| crystal | space group | case | functional | remark | result |
|---|---|---|---|---|---|
| Ba2Si3O8 | #4 | +0.75% (001) biaxial strain | HSE | doubtful | hole mass (harmonic mean over directions) 5.119 m_e |
| Cu2GaMnSe4 | #39 | - | GGA-PBEsol | not the ground state | net magnetic moment 0.52 μB/atom |
| Sc3YN2 | #194 | 6 GPa | r²SCAN | - | change in volume -5.539 % |
| COS | #160 | -1% (10-10) biaxial strain | PET-OMat-S+D3(BJ) (machine-learned potential) | - | volume 21.0 Å³/atom |
| FeMnPt4Ni4 | #99 | - | rMS-RPBEl | not the ground state; doubtful: it includes the strain energy of another functional's geometry | formation energy -0.19 eV/atom |
| C2H8ClNOGe | P-1 | at 4.5 GPa | DD-r2SCANH | - | calculated band gap 7.21 eV |
| Fe4CuAl5 | #123 | - | GGA-PBEsol | - | formation energy -0.35 eV/atom |
| CoPd7Si2 | #139 | - | r²SCAN | doubtful | formation energy -0.42 eV/atom |
| H4FeO2Br2 | #12 | - | r²SCAN | - | volume 14.2 Å³/atom |
| MgNa2SnSe4 | #82 | - | MN15 | - | calculated smallest direct gap 3.876 eV |
| BiSe2 | #12 | -1.2% uniaxial deformation along [010] | r2SCAN+D3(BJ) | - | volume 27.6 Å³/atom |
| ZrSnSe2S2 | P-4 | +2.4% biaxial strain in the (110) plane, other dimensions held | vdW-DF-C09 | doubtful: it relaxed to a cell whose proportions differ from the given one's by over 8% | energy relative to the unstrained cell 5.598 meV/atom; mean in-plane stress, positive in tension 1.270 GPa |
| Ru5Al6 | #71 | - | GGA-PBEsol | - | density of states within about 0.4 eV of the Fermi level 0.736 states/eV per atom; shear modulus (Hill average) 92.14 GPa; Young's modulus (Hill average) 236.9 GPa; Poisson's ratio (Hill average) 0.285; longitudinal speed of sound in a polycrystal 6.560 km/s; transverse speed of sound in a polycrystal 3.594 km/s |
| C4H3RuO4P | Cc | - | r2SCAN+rVV10 | - | volume 14.1 Å³/atom |
| CsCuAs | #12 | -0.5% (100) biaxial strain | HSE | - | volume 31.9 Å³/atom |
| Cs2YScSe4 | #164 | - | GGA-PBEsol | - | elastic constant C13 24.18 GPa; elastic constant C33 81.88 GPa; elastic constant C44 25.03 GPa; Poisson's ratio (Hill average) 0.254; longitudinal speed of sound in a polycrystal 3.781 km/s; transverse speed of sound in a polycrystal 2.171 km/s |